First-principles data

r²SCAN run on In4BaAs2 (R-3m), with the lattice vectors of Li4BaAs2 finished: average nearest-neighbor distance ⟨dNN⟩ = 2.749 Å, first-shell ⟨d⟩ at the In site = 2.947 Å
SevenNet-0 (machine-learned potential) run on RhNiAgIn3 (Amm2), -1% biaxial strain in the (001) plane finished: E_strained − E_unstrained = 1.357 meV/atom, mean in-plane stress (negative in compression) = -1.239 GPa
PET-OMat-S (machine-learned potential) run on MgHg2ZnTe4 (R3m) finished: formation energy from the elements = -0.4 eV/atom
rev-vdW-DF2 run on Bi3InSe6 (R-3m), R-3m site ordering, fraction of unlike pairs = 0% finished: atomic volume = 28 Å³ per atom
PBEsol run on CaCu2O3 (Pmmn), (001) biaxial strain, ε = +0.5% finished: atomic volume = 12 Å³ per atom
PET-OMat-S (machine-learned potential) run on AuAg4In (Cmmm) finished: softest optical mode frequency at q = 0 (negative if unstable) = 56.79 cm⁻¹
r²SCAN run on ZrPd5Ga (P4/mmm) finished: D(E) averaged from about 0.2 eV below to about 0.2 eV above EF = 0.164 states/eV per atom
r²SCAN run on CoPd2 (Cmcm), moments aligned in the same direction finished: D(E) averaged from about 0.4 eV below to about 0.4 eV above EF = 0.861 states/eV per atom, degree of spin polarisation around EF = -65.86 %, maximum local spin moment = 2.239 μB
r²SCAN run on GeSiO3 (Pm-3m), with the lattice vectors of GeTiO3 (remark: doubtful: two programs disagree under PBEsol) finished: real part of the complex refractive index at 589 nm = 2.718
N12 run on Fe5PtNi6 (Cmmm) finished: calculated electronic band gap = 0.0 eV
G0W0+BSE run on 2H delafossite YCuO2, (0001) biaxial strain, ε = -1.5% finished: electron–hole binding energy of the lowest direct excitonic state = 0.821 eV, reflectivity at 589 nm = 18.56 %, real part of the complex refractive index at 589 nm = 2.514
PET-OMAD-S (machine-learned potential) run on TiVMoGa4 (I-4m2) finished: formation energy from the elements = -0.3 eV/atom
PBEsol run on AuCu (Pm-3m), (001) biaxial strain, ε = -2.4% finished: D(E) averaged from about 0.2 eV below to about 0.2 eV above EF = 0.304 states/eV per atom, Fermi-surface average of vF = 10.57 10⁵ m/s, mean in-plane stress (negative in compression) = 0.815 GPa
PBEsol run on FeSn2 (I4/mcm), (001) in-plane biaxial strain of -2.4%, no out-of-plane cell relaxation finished: net spin moment = 0.4 μB per atom
DD-r2SCANH run on C7H9N (Fdd2), under 1 GPa finished: calculated electronic band gap = 7.0 eV
v2-sregTM run on Pu4BiPb3 (Pm-3m) (remark: not the ground state) finished: net spin moment = 2.6 μB per atom